Simulation summary

formula; symmetry; functional; result
BeTe; F-43m; r2SCAN meta-GGA; "directionally averaged linear thermal expansion coefficient αL at 1000 K 10.6 ppm/°C; directionally averaged linear thermal expansion coefficient αL at 1300 K 10.7 ppm/°C"
D8m W5Si3; -; r2SCAN meta-GGA; "directionally averaged linear thermal expansion coefficient αL at 100 K 4.1 ppm/°C; directionally averaged linear thermal expansion coefficient αL at 200 K 6.0 ppm/°C; directionally averaged linear thermal expansion coefficient αL at 300 K 6.6 ppm/°C; directionally averaged linear thermal expansion coefficient αL at 400 K 7.0 ppm/°C; directionally averaged linear thermal expansion coefficient αL at 500 K 7.1 ppm/°C; directionally averaged linear thermal expansion coefficient αL at 700 K 7.3 ppm/°C"
NbAs; #109; r2SCAN meta-GGA; "directionally averaged linear thermal expansion coefficient αL at 100 K 3.5 ppm/°C; directionally averaged linear thermal expansion coefficient αL at 200 K 5.8 ppm/°C; directionally averaged linear thermal expansion coefficient αL at 300 K 6.5 ppm/°C; directionally averaged linear thermal expansion coefficient αL at 400 K 6.8 ppm/°C; directionally averaged linear thermal expansion coefficient αL at 500 K 6.9 ppm/°C; directionally averaged linear thermal expansion coefficient αL at 700 K 7.1 ppm/°C"
Sr2Zr7O16; #148; r2SCAN meta-GGA; "directionally averaged linear thermal expansion coefficient αL at 100 K 3.2 ppm/°C; directionally averaged linear thermal expansion coefficient αL at 200 K 6.0 ppm/°C; directionally averaged linear thermal expansion coefficient αL at 300 K 7.4 ppm/°C; directionally averaged linear thermal expansion coefficient αL at 400 K 8.1 ppm/°C; directionally averaged linear thermal expansion coefficient αL at 500 K 8.5 ppm/°C; directionally averaged linear thermal expansion coefficient αL at 700 K 8.9 ppm/°C"
orthorhombic CaTa2O6; -; r2SCAN meta-GGA; "directionally averaged linear thermal expansion coefficient αL at 100 K 3.7 ppm/°C; directionally averaged linear thermal expansion coefficient αL at 200 K 6.7 ppm/°C; directionally averaged linear thermal expansion coefficient αL at 300 K 8.1 ppm/°C; directionally averaged linear thermal expansion coefficient αL at 400 K 8.8 ppm/°C; directionally averaged linear thermal expansion coefficient αL at 500 K 9.2 ppm/°C; directionally averaged linear thermal expansion coefficient αL at 700 K 9.6 ppm/°C"
Bi4Si3O12; I-43d; r2SCAN meta-GGA; "directionally averaged linear thermal expansion coefficient αL at 1000 K 7.6 ppm/°C; directionally averaged linear thermal expansion coefficient αL at 1300 K 7.7 ppm/°C"
α-quartz GeO2; -; r2SCAN meta-GGA; "directionally averaged linear thermal expansion coefficient αL at 1000 K 10.4 ppm/°C; directionally averaged linear thermal expansion coefficient αL at 1300 K 10.6 ppm/°C"
LiNbO3-type ZnTiO3; R3c; r2SCAN meta-GGA; "directionally averaged linear thermal expansion coefficient αL at 100 K 3.2 ppm/°C; directionally averaged linear thermal expansion coefficient αL at 200 K 6.3 ppm/°C; directionally averaged linear thermal expansion coefficient αL at 300 K 7.8 ppm/°C; directionally averaged linear thermal expansion coefficient αL at 400 K 8.5 ppm/°C; directionally averaged linear thermal expansion coefficient αL at 500 K 8.9 ppm/°C; directionally averaged linear thermal expansion coefficient αL at 700 K 9.3 ppm/°C"